| Formula | Symmetry | Method | Shear modulus [GPa] | Modulus of elasticity in tension [GPa] |
|---|---|---|---|---|
| hexagonal CrNiAs | No. 189 | r²SCAN+rVV10 | 71 | 182 |